{"formula": "PtPd2NiGe4 (platinum palladium nickel germanide)", "sg": "No. 6", "xc": "PET-OMat-S (machine-learned potential)", "cell volume per atom [A^3/atom]": 16.0}
{"formula": "Ge4Mn3O12Sr", "sg": "No. 204", "xc": "PBE+U", "largest atomic spin magnetic moment [μ_B]": 4.630}
{"formula": "pyrite-type magnesium peroxide", "case": "+0.5% equibiaxial strain in (110)", "xc": "LDA", "static dielectric constant ε_0": 6.2}
{"formula": "TiTaNbN3 (titanium tantalum niobium nitride)", "sg": "No. 25", "case": "uniaxial strain ε = +2% along [001]", "xc": "PW91", "electronic DOS in a window of about ±0.4 eV centered on the Fermi energy [states/eV per atom]": 0.430}
{"formula": "W3MoSe4Te4", "sg": "Pmm2", "case": "-3% uniaxial strain along [001]", "xc": "PBE+D3(BJ)", "length of lattice vector a [Å]": 3.406, "cell length b [Å]": 13.46, "lattice constant c [Å]": 5.679, "density [g/cm3]": 9.401, "mean nearest-neighbor separation [Å]": 2.578, "minimum distance from W to its nearest neighbors [Å]": 2.514}
{"formula": "TaVSi2 (tantalum vanadium silicide)", "sg": "No. 166", "xc": "MACE-MPA-0 (machine-learned potential)", "remark": "without LO-TO splitting", "highest Γ-point phonon frequency [cm-1]": 342}
{"formula": "Cu3Mn intermetallic", "sg": "No. 47", "case": "+3% biaxial (001) strain at constant perpendicular cell length", "xc": "PBEsol", "total magnetic moment per atom [μB per atom]": 0.00}
{"formula": "MgCdNiO3 (magnesium cadmium nickel oxide)", "sg": "No. 63", "xc": "PBEsol", "total magnetic moment per atom [μB per atom]": 0.26}